Simulation summary

PBE0-D3(BJ)//ωB97X-D3(BJ) gives the product complex of the gas-phase reaction Hf(N(CH3)2)4 + Si(OH)(NH2)3 → Hf(OSi(NH2)3)(N(CH3)2)3 + HN(CH3)2 (singlet; second reactant: a molecular model of a silanol on nitride; surface modeled: silicon nitride) (remark: not checked against measurements) a ΔH(298 K) relative to separated reactants of -160.3 kJ mol⁻¹.
r2SCAN-D4//ωB97X-D3(BJ) predicts that the product complex of the gas-phase reaction RuCp2 + SiCl(OSiH3)3 → RuCpCl + Si(OSiH3)3(cyclo[CHCHCHCHCH]) (singlet; second reactant: a molecular model of a chloride; surface modeled: silica) (remark: not checked against measurements) has a ΔH(298 K) relative to separated reactants of 105.0 kJ mol⁻¹.
PBE0-D3(BJ)//ωB97X-D3(BJ) predicts that the product complex of the gas-phase ligand exchange Nb((CH3)3CN)(N(CH3)2)3 + SiH2Cl2 → Nb((CH3)3CN)(N(CH3)2)2Cl + SiH2ClN(CH3)2 (singlet) (remark: not checked against measurements) has a ΔH(298 K) relative to separated reactants of -140.9 kJ mol⁻¹.
PW6B95-D3(BJ)//ωB97X-D3(BJ) predicts that the reactant complex of the gas-phase protolysis NbCl5 + H2O2 → Nb(OOH)Cl4 + HCl (singlet) (remark: not checked against measurements) has a ΔH(298 K) relative to separated reactants of -58.8 kJ mol⁻¹.
PW6B95-D3(BJ)//ωB97X-D3(BJ) predicts that the complex between the products CH2C(O)OH and Si(OH)(OSiH3)3 of the gas-phase reaction of CH3C(O)OH with Si(O)(OSiH3)3 (doublet; second reactant: a molecular model of a non-bridging oxygen, which is an Si-O radical; surface modeled: silica) (remark: not checked against measurements) has a ΔH(298 K) relative to separated reactants of -136.6 kJ mol⁻¹.
PBE0-D3(BJ)//ωB97X-D3(BJ) gives the gas-phase IrCl3 + Si2H6 ligand-exchange product complex before dissociation into IrHCl2 and SiH3SiH2Cl (triplet) (remark: not checked against measurements; strong spin-orbit coupling is left out) a ΔH(298 K) relative to separated reactants of -150.6 kJ mol⁻¹.
ωB97M-V//ωB97X-D3(BJ) gives the pre-reactive complex for gas-phase ligand exchange between RhF6 and SiH2Cl2 to form RhClF5 and SiH2ClF (quartet) (remark: not checked against measurements) a ΔH(298 K) relative to separated reactants of -115.3 kJ mol⁻¹.
r2SCAN-D4//ωB97X-D3(BJ) gives the product complex of the gas-phase ligand exchange MoOF4 + SiH3N(CH3)2 → MoO(N(CH3)2)F3 + SiH3F (singlet) (remark: not checked against measurements) a ΔH(298 K) relative to separated reactants of -101.3 kJ mol⁻¹.